| formula | symmetry | theory | result |
|---|---|---|---|
| Th2N2Se | P-3m1 | AK13 | ε∞ (isotropic average) 7.128; zero-frequency electronic refractive index (directional average) 2.670 |
| MgCd5HfO8 | Immm | DFT-HSE06 | computed energy gap 1.8 eV |